First-principles data

Formula; Symmetry; System; Functional; Remark; Result
wurtzite aluminum nitride; No. 186; Ag substituting for Al (AgAl), in its lowest form at each charge; DD-r2SCAN; not checked against measurements; "P_min (q = -2, EF at VBM), lowest principal value of the elastic dipole tensor Pij (P > 0 for expansion) 3.2 eV; middle principal elastic dipole moment at charge -2, Fermi level at VBM (sign convention: positive expands the crystal) 23.3 eV; elastic dipole tensor, max. principal value (q = -2, EF at VBM, > 0 for expansion) 23.3 eV"
quartz (silica); No. 154; N substituting for O (NO), in its lowest form at each charge; r²SCAN; "the supercell may bias an open shell's anisotropy; not checked against measurements"; "lowest eigenvalue of the elastic dipole tensor in charge state 0 (positive for lattice expansion) -0.1 eV; intermediate principal elastic dipole component, charge 0 (sign convention: positive = expansive) 0.3 eV; largest principal value of the elastic dipole tensor in charge state 0 (positive for lattice expansion) 1.9 eV"
α-alumina; No. 167; Ru interstitial (Ruᵢ), in its lowest form at each charge; r²SCAN; "the supercell may bias an open shell's anisotropy; not checked against measurements"; "P_min (q = +1, EF at VBM), lowest principal value of the elastic dipole tensor Pij (P > 0 for expansion) 19.8 eV; middle principal elastic dipole moment at charge +1, Fermi level at VBM (sign convention: positive expands the crystal) 22.1 eV; elastic dipole tensor, max. principal value (q = +1, EF at VBM, > 0 for expansion) 37.1 eV"
monoclinic hafnium oxide; -; Si substituting for Hf next to interstitial O (Si_Hf–Oᵢ), in its lowest form at each charge; DD-r2SCAN; not checked against measurements; "lowest eigenvalue of the elastic dipole tensor in charge state 0 (positive for lattice expansion) -1.1 eV; intermediate principal elastic dipole component, charge 0 (sign convention: positive = expansive) 9.8 eV; largest principal value of the elastic dipole tensor in charge state 0 (positive for lattice expansion) 13.2 eV"
zinc-blende GeSi; -; P interstitial (Pᵢ), an ordered alloy, in the lowest form on its migration path; PBEsol; "a rival form or path lies close; not checked against measurements"; "P_min (q = -1, EF at VBM), lowest principal value of the elastic dipole tensor Pij (P > 0 for expansion) 3.2 eV; middle principal elastic dipole moment at charge -1, Fermi level at VBM (sign convention: positive expands the crystal) 7.2 eV; elastic dipole tensor, max. principal value (q = -1, EF at VBM, > 0 for expansion) 14.3 eV"
β-silicon nitride; No. 176; B substituting for Si next to C substituting for Si (BSi–CSi), in its lowest form at each charge; HSE06; "the supercell may bias an open shell's anisotropy; not checked against measurements"; "P_min (q = +1, EF at VBM), lowest principal value of the elastic dipole tensor Pij (P > 0 for expansion) -33.4 eV; middle principal elastic dipole moment at charge +1, Fermi level at VBM (sign convention: positive expands the crystal) -15.0 eV; elastic dipole tensor, max. principal value (q = +1, EF at VBM, > 0 for expansion) -3.5 eV"
beta-gallium oxide; -; Rh substituting for Ga (RhGa), in its lowest form at each charge; r²SCAN; not checked against measurements; "lowest eigenvalue of the elastic dipole tensor in charge state 0 (positive for lattice expansion) 1.5 eV; intermediate principal elastic dipole component, charge 0 (sign convention: positive = expansive) 3.4 eV; largest principal value of the elastic dipole tensor in charge state 0 (positive for lattice expansion) 3.8 eV"
monoclinic ZrO2; P21/c; interstitial Zr, in its lowest form at each charge; HSE06; "a doubtful state; not checked against measurements"; "P_min (q = +4, EF at VBM), lowest principal value of the elastic dipole tensor Pij (P > 0 for expansion) 16.2 eV; middle principal elastic dipole moment at charge +4, Fermi level at VBM (sign convention: positive expands the crystal) 32.1 eV; elastic dipole tensor, max. principal value (q = +4, EF at VBM, > 0 for expansion) 34.4 eV"
hexagonal lanthanum oxide; No. 164; N substituting for O next to the H interstitial (N_O–Hᵢ), in its lowest form at each charge; DD-r2SCAN; not checked against measurements; "lowest eigenvalue of the elastic dipole tensor in charge state 0 (positive for lattice expansion) 3.8 eV; intermediate principal elastic dipole component, charge 0 (sign convention: positive = expansive) 5.5 eV; largest principal value of the elastic dipole tensor in charge state 0 (positive for lattice expansion) 5.5 eV"
zircon-type ZrSiO₄; -; H interstitial next to the H interstitial (Hᵢ–Hᵢ), in its lowest form at each charge; r²SCAN; "the pair may not be bound; not checked against measurements"; "P_min (q = -2, EF at VBM), lowest principal value of the elastic dipole tensor Pij (P > 0 for expansion) 4.5 eV; middle principal elastic dipole moment at charge -2, Fermi level at VBM (sign convention: positive expands the crystal) 10.8 eV; elastic dipole tensor, max. principal value (q = -2, EF at VBM, > 0 for expansion) 14.4 eV"
wurtzite beryllium oxide; -; Be vacancy next to an O vacancy (VBe–VO), in its lowest form at each charge; r²SCAN; not checked against measurements; "P_min (q = -1, EF at VBM), lowest principal value of the elastic dipole tensor Pij (P > 0 for expansion) -0.9 eV; middle principal elastic dipole moment at charge -1, Fermi level at VBM (sign convention: positive expands the crystal) 5.8 eV; elastic dipole tensor, max. principal value (q = -1, EF at VBM, > 0 for expansion) 6.1 eV"
diamond cubic Si; Fd-3m; Ta on Si's site, in its lowest form at each charge; r²SCAN; -; "lowest eigenvalue of the elastic dipole tensor in charge state 0 (positive for lattice expansion) 4.2 eV; intermediate principal elastic dipole component, charge 0 (sign convention: positive = expansive) 5.8 eV; largest principal value of the elastic dipole tensor in charge state 0 (positive for lattice expansion) 8.0 eV"
diamond-cubic germanium; -; Fe interstitial (Feᵢ), in its lowest form at each charge; r²SCAN; -; "P_min (q = +1, EF at VBM), lowest principal value of the elastic dipole tensor Pij (P > 0 for expansion) 3.7 eV; middle principal elastic dipole moment at charge +1, Fermi level at VBM (sign convention: positive expands the crystal) 3.7 eV; elastic dipole tensor, max. principal value (q = +1, EF at VBM, > 0 for expansion) 4.9 eV"
rutile germanium dioxide; -; N substituting for O (NO), in its lowest form at each charge; HSE06; not checked against measurements; "P_min (q = -1, EF at VBM), lowest principal value of the elastic dipole tensor Pij (P > 0 for expansion) 2.4 eV; middle principal elastic dipole moment at charge -1, Fermi level at VBM (sign convention: positive expands the crystal) 5.0 eV; elastic dipole tensor, max. principal value (q = -1, EF at VBM, > 0 for expansion) 6.4 eV"
C; Fd-3m; B on C's site next to interstitial H, in its lowest form at each charge; HSE06; -; "lowest eigenvalue of the elastic dipole tensor in charge state 0 (positive for lattice expansion) 9.4 eV; intermediate principal elastic dipole component, charge 0 (sign convention: positive = expansive) 10.9 eV; largest principal value of the elastic dipole tensor in charge state 0 (positive for lattice expansion) 16.7 eV"
4H-silicon carbide; -; F interstitial next to the F interstitial (Fᵢ–Fᵢ), in its lowest form at each charge; HSE06; not checked against measurements; "lowest eigenvalue of the elastic dipole tensor in charge state 0 (positive for lattice expansion) 13.9 eV; intermediate principal elastic dipole component, charge 0 (sign convention: positive = expansive) 18.0 eV; largest principal value of the elastic dipole tensor in charge state 0 (positive for lattice expansion) 41.3 eV"
c-indium oxide; -; Pb substituting for In (PbIn), in its lowest form at each charge; DD-r2SCAN; not checked against measurements; "P_min (q = +1, EF at VBM), lowest principal value of the elastic dipole tensor Pij (P > 0 for expansion) 2.7 eV; middle principal elastic dipole moment at charge +1, Fermi level at VBM (sign convention: positive expands the crystal) 2.9 eV; elastic dipole tensor, max. principal value (q = +1, EF at VBM, > 0 for expansion) 3.4 eV"
α-Ti; P63/mmc; Li on Ti's site; PBEsol; this method missed its lab check; "lowest principal value of the force dipole tensor (positive when it dilates the crystal) -1.5 eV; intermediate eigenvalue of the elastic dipole tensor (positive for lattice expansion) -1.5 eV; largest eigenvalue of the defect force-dipole tensor (positive when the defect expands the lattice) -1.4 eV"
anatase titanium dioxide; No. 141; Ti vacancy (VTi), in its lowest form at each charge; DD-r2SCAN; not checked against measurements; "P_min (q = -4, EF at VBM), lowest principal value of the elastic dipole tensor Pij (P > 0 for expansion) -3.3 eV; middle principal elastic dipole moment at charge -4, Fermi level at VBM (sign convention: positive expands the crystal) 17.1 eV; elastic dipole tensor, max. principal value (q = -4, EF at VBM, > 0 for expansion) 17.1 eV"
InGaZnO4; P2/m; Nb on Ga's site, with its cations ordered, in its lowest form at each charge; DD-r2SCAN; not checked against measurements; "P_min (q = +2, EF at VBM), lowest principal value of the elastic dipole tensor Pij (P > 0 for expansion) 6.4 eV; middle principal elastic dipole moment at charge +2, Fermi level at VBM (sign convention: positive expands the crystal) 9.3 eV; elastic dipole tensor, max. principal value (q = +2, EF at VBM, > 0 for expansion) 20.6 eV"
zinc-blende ZnS; -; Zn vacancy next to a Zn vacancy (VZn–VZn), in its lowest form at each charge; r²SCAN; "the pair may not be bound; not checked against measurements"; "P_min (q = -3, EF at VBM), lowest principal value of the elastic dipole tensor Pij (P > 0 for expansion) -9.3 eV; middle principal elastic dipole moment at charge -3, Fermi level at VBM (sign convention: positive expands the crystal) -6.8 eV; elastic dipole tensor, max. principal value (q = -3, EF at VBM, > 0 for expansion) -5.7 eV"
HfZrO₄ (HZO); No. 7; F substituting for O next to Ga substituting for Hf (FO–GaHf), an ordered alloy, in its lowest form at each charge; DD-r2SCAN; not checked against measurements; "lowest eigenvalue of the elastic dipole tensor in charge state 0 (positive for lattice expansion) -5.8 eV; intermediate principal elastic dipole component, charge 0 (sign convention: positive = expansive) -2.7 eV; largest principal value of the elastic dipole tensor in charge state 0 (positive for lattice expansion) 4.4 eV"
wurtzite gallium nitride; No. 186; Mg substituting for Ga next to a N vacancy (MgGa–VN), in its lowest form at each charge; HSE06; not checked against measurements; "P_min (q = +2, EF at VBM), lowest principal value of the elastic dipole tensor Pij (P > 0 for expansion) 10.9 eV; middle principal elastic dipole moment at charge +2, Fermi level at VBM (sign convention: positive expands the crystal) 16.6 eV; elastic dipole tensor, max. principal value (q = +2, EF at VBM, > 0 for expansion) 18.8 eV"
Si2N2O; Cmc21; vacancy of N, in its lowest form at each charge; DD-r2SCAN; not checked against measurements; "P_min (q = +1, EF at VBM), lowest principal value of the elastic dipole tensor Pij (P > 0 for expansion) -12.0 eV; middle principal elastic dipole moment at charge +1, Fermi level at VBM (sign convention: positive expands the crystal) -7.5 eV; elastic dipole tensor, max. principal value (q = +1, EF at VBM, > 0 for expansion) -3.1 eV"
Ta; Im-3m; W on Ta's site next to a vacancy of Ta, in the lowest form on its migration path; RPBE; the same calculation in PBEsol missed its lab check; "lowest principal value of the force dipole tensor (positive when it dilates the crystal) -13.0 eV; intermediate eigenvalue of the elastic dipole tensor (positive for lattice expansion) -12.2 eV; largest eigenvalue of the defect force-dipole tensor (positive when the defect expands the lattice) -12.2 eV"
theta-tantalum nitride; -; In substituting for Ta next to a Ta vacancy (InTa–VTa), in the lowest form on its migration path; r²SCAN; "a rival form or path lies close; not checked against measurements"; "lowest principal value of the force dipole tensor (positive when it dilates the crystal) -13.3 eV; intermediate eigenvalue of the elastic dipole tensor (positive for lattice expansion) 5.4 eV; largest eigenvalue of the defect force-dipole tensor (positive when the defect expands the lattice) 7.7 eV"
hafnon (hafnium silicate); -; La substituting for Hf (LaHf), in its lowest form at each charge; HSE06; "the supercell may bias an open shell's anisotropy; not checked against measurements"; "lowest eigenvalue of the elastic dipole tensor in charge state 0 (positive for lattice expansion) 23.7 eV; intermediate principal elastic dipole component, charge 0 (sign convention: positive = expansive) 27.2 eV; largest principal value of the elastic dipole tensor in charge state 0 (positive for lattice expansion) 31.4 eV"
CuAu-I ordered InGaAs2; P-4m2; P on As's site next to a vacancy of As, an ordered alloy, in the lowest form on its migration path; r²SCAN; "a rival form or path lies close; not checked against measurements"; "P_min (q = +1, EF at VBM), lowest principal value of the elastic dipole tensor Pij (P > 0 for expansion) -12.3 eV; middle principal elastic dipole moment at charge +1, Fermi level at VBM (sign convention: positive expands the crystal) -6.4 eV; elastic dipole tensor, max. principal value (q = +1, EF at VBM, > 0 for expansion) 1.8 eV"
rock-salt ZrN; Fm-3m; O on N's site next to a vacancy of N, in the lowest form on its migration path; r²SCAN; "a rival form or path lies close; not checked against measurements"; "lowest principal value of the force dipole tensor (positive when it dilates the crystal) 0.2 eV; intermediate eigenvalue of the elastic dipole tensor (positive for lattice expansion) 0.7 eV; largest eigenvalue of the defect force-dipole tensor (positive when the defect expands the lattice) 0.9 eV"
hcp ruthenium; -; Mn on a lattice site next to a lattice vacancy (MnRu–VRu), in the lowest form on its migration path; PBEsol; "a rival form or path lies close; this method missed its lab check"; "lowest principal value of the force dipole tensor (positive when it dilates the crystal) -14.3 eV; intermediate eigenvalue of the elastic dipole tensor (positive for lattice expansion) -12.9 eV; largest eigenvalue of the defect force-dipole tensor (positive when the defect expands the lattice) -11.1 eV"
C54 titanium disilicide; -; Zn substituting for Ti (ZnTi); PBEsol; not checked against measurements; "lowest principal value of the force dipole tensor (positive when it dilates the crystal) -1.6 eV; intermediate eigenvalue of the elastic dipole tensor (positive for lattice expansion) 2.1 eV; largest eigenvalue of the defect force-dipole tensor (positive when the defect expands the lattice) 4.7 eV"
cubic boron nitride; -; As substituting for N next to a N vacancy (AsN–VN), in the lowest form on its migration path; PBEsol; not checked against measurements; "P_min (q = +1, EF at VBM), lowest principal value of the elastic dipole tensor Pij (P > 0 for expansion) 12.6 eV; middle principal elastic dipole moment at charge +1, Fermi level at VBM (sign convention: positive expands the crystal) 33.4 eV; elastic dipole tensor, max. principal value (q = +1, EF at VBM, > 0 for expansion) 35.4 eV"